compound  space group  case  theory  remark  ΔE_sub [eV]
CdZn3O4  Pm  Mg incorporated on the Zn sublattice (site 1 of 3), 1/12 substitution  PET-OMat-S (machine-learned potential)  -  -2.4
tetragonal SrHfO3  I4/mcm  Y incorporated on the Sr sublattice, 1/6 substitution  vdW-DF-cx  doubtful: it includes the strain energy of another functional's geometry  1.9
Mg3S2Se  P-3m1  P incorporated on the Se sublattice, 1/4 substitution  DFT-LDA  -  2.3
Sc3InN4  P4/mmm  O incorporated on the N sublattice (next to 1 In and 5 Sc), 1/16 substitution  SevenNet-l3i5 (machine-learned potential)  -  -2.9